Al₆Ni₅O₁₄ in C2/m, monoclinic, temperature: 1600 by PET-OMat => max(α_a, α_b, α_c) − min(α_a, α_b, α_c) for 300–1600 K (MD, universal ML potential) 2.9 ×10⁻⁶ K⁻¹